1. 3-atom ruthenium nucleus on the surface of monolayer WSe2, without surface reaction: r2SCAN+rVV10 (remark: this method missed its lab check; the flat form isn't level) energy of the heaped or upright form less the flat-lying form -0.21 eV
2. ferroelectric orthorhombic hafnium oxide, palladium at the hafnium position: G0W0@r2SCAN + r2SCAN relaxation energies (remark: less sure for a partly filled d or f shell; a charge may not be stable; the carriers may be the host's own; the host's gap may be too narrow; not converged with the cell's size; not checked against measurements) (2+/+) defect level above the top of the valence band 0.14 eV